Simulation summary

- ordered In0.25Al0.75N [Pm, no. 6], +2% equibiaxial strain in (010), other strain components zero: DFT (PBEsol) calculated Eg^dir 1.794 eV
- ordered Mg0.5Zn0.5Te [Pmc21, no. 26]: r²SCAN+D3(BJ)-ATM (remark: without LO-TO splitting) maximum zone-center phonon frequency (no LO-TO splitting) 266 cm^-1